Computed values

Calculations on Zr₃Si₂ (P4/mbm) with r2SCAN yield a density of states within about 0.2 eV of the Fermi energy of 0.716 states/eV per atom.
With PBEsol, we obtain for a (100)-oriented MnP-type nickel monosilicide surface (10.2 Å film) (remark: doubtful: the average over energy may be far from the value at the Fermi level itself, and can even change the other way) a density of states within about 0.2 eV of the Fermi energy of 0.427 states/eV per atom.
Calculations on a (112̄0)-oriented L11 NiCu surface (7.4 Å film) with LDA (VWN) yield a density of states within about 0.2 eV of the Fermi energy of 1.057 states/eV per atom, a spin polarisation in the vicinity of the Fermi level of -53.24 % and a highest spin moment of any atom of 0.474 μB.
With PBEsol, we obtain for a (111)-oriented Mn₃Ge surface (Pm3̄m) (4.1 Å film) a density of states within about 0.2 eV of the Fermi energy of 1.019 states/eV per atom, a spin polarisation in the vicinity of the Fermi level of 30.17 % and a highest spin moment of any atom of 0.852 μB.
With PBE, we obtain for a (101̄0)-oriented ScAgGe surface (P6̄2m) (9.8 Å film) a density of states within about 0.2 eV of the Fermi energy of 0.586 states/eV per atom.
With PBEsol, we obtain for a (110) film of FePt (about 11 Å thick ({100} on the underlying cubic axes), with Mn for the outermost Fe) a density of states within about 0.2 eV of the Fermi energy of 0.818 states/eV per atom and a highest spin moment of any atom of 3.865 μB.
With PBEsol, we obtain for a (112̄0)-oriented PdNi surface (R3̄m) (6.7 Å film) a density of states within about 0.2 eV of the Fermi energy of 1.693 states/eV per atom, a spin polarisation in the vicinity of the Fermi level of -78.09 % and a highest spin moment of any atom of 0.879 μB.
Calculations on a (112̄0)-oriented InAlNSb surface (P3m1) (5.8 Å film) with PBE (remark: doubtful) yield a density of states within about 0.2 eV of the Fermi energy of 0.094 states/eV per atom.
With vdW-DF-C09, we obtain for a (110)-oriented film of Li₂AgCd (about 9 Å thick, with Hg for the outermost Ag) a density of states within about 0.2 eV of the Fermi energy of 0.421 states/eV per atom.
Calculations on the (0001) surface of δ-Al3Ni2 (P-3m1) (4.9 Å film) with PW91 (remark: doubtful) yield a density of states within about 0.2 eV of the Fermi energy of 0.396 states/eV per atom.
With LDA, we obtain for a (100)-oriented HfZr₅Au₂Ag surface (Fmm2) (6.9 Å film) a density of states within about 0.2 eV of the Fermi energy of 1.437 states/eV per atom.
Calculations on a (101̄0)-oriented rubidium graphite surface (P6/mmm) (8.6 Å film) with PBE yield a density of states within about 0.2 eV of the Fermi energy of 0.482 states/eV per atom.
With PBE, we obtain for a (101̄0)-oriented titanium monoxide surface (P6̄2m) (11.6 Å film) a density of states within about 0.2 eV of the Fermi energy of 0.615 states/eV per atom.
With PBE, we obtain for a (001)-oriented HfVN₂ surface (Pmmn) (10.2 Å film) a density of states within about 0.2 eV of the Fermi energy of 0.529 states/eV per atom.
Calculations on a (110)-oriented NaBi surface (P4/mmm) (7.2 Å film) with AM05 (remark: doubtful) yield a density of states within about 0.2 eV of the Fermi energy of 0.821 states/eV per atom.
With LDA, we obtain for YAg₂ (I4/mmm) a density of states within about 0.2 eV of the Fermi energy of 0.394 states/eV per atom and a Fermi-surface average of vF of 5.905 10⁵ m/s.